DFT results

We ran DFT-r2SCAN on interstitial oxygen close to the interface of m-HfO2(001) with amorphous SiO2 (5.2 Å into the amorphous SiO2 from interface 2, bonded to 1 O + 2 Si at charge +1, bonded to 2 Si at charge -2) (remark: one site in one model; the same calculation in HSE06 missed its lab check) and found that its effective correlation energy U_eff at charge state 0 is 3.00 eV. We ran DFT-r2SCAN on a Si vacancy near the SiO2/Si0.75Ge0.25(110) interface (Si0.75Ge0.25 strained to Si) (6.5 Å into the Si0.75Ge0.25 from interface 2, at a site bonded to 2 Ge + 2 Si) (remark: one site in one model; a nearby site is lower; a lower state of another sort isn't counted; the same calculation in HSE06 missed its lab check) and found that its effective correlation energy U_eff at charge state -1 is 0.36 eV. We ran HISS on the Si vacancy near the interface of a SiO2 layer on 4H-SiC(1-100) (5.5 Å into the 4H-SiC from interface 1, at a site bonded to 4 C) (remark: one site in one model; the defect moves or rebonds away from this site; the same calculation in HSE06 missed its lab check) and found that its effective correlation energy U_eff at charge state +1 is 0.92 eV, its effective correlation energy U_eff at charge state 0 is -0.10 eV and its effective correlation energy U_eff at charge state -1 is 0.69 eV.